Simulation summary

| Crystal | Space group | Case | Functional | Calculated energy band gap [eV] |
|---|---|---|---|---|
| FeNiPt₆ | I4/mmm | - | rMS-RPBEl | 0.00 |
| NbW₂Pt₂Al₄ | C222 | at a pressure of 2 GPa | HSE06 | 0.00 |
| C₈H₂F₄O₄ | C2/m | - | vdW-DF2 | 4.04 |
| C₉H₈INO₂S | P1̄ | at a pressure of 1.5 GPa | HLE16 | 2.79 |
| La₂P | I4/mmm | under biaxial strain of -1.5% in the (001) plane | LDA | 0.00 |
| Pb₃STeSe | C2/m | under biaxial strain of -2.4% in the (100) plane | r2SCAN+rVV10 | 0.35 |
| La₂Ni₁₇ | R3̄m | cell parameters taken from La₂Fe₁₇ | HSE06 | 0.00 |
| TlGaO₂ | Ima2 | - | r2SCANh | 3.38 |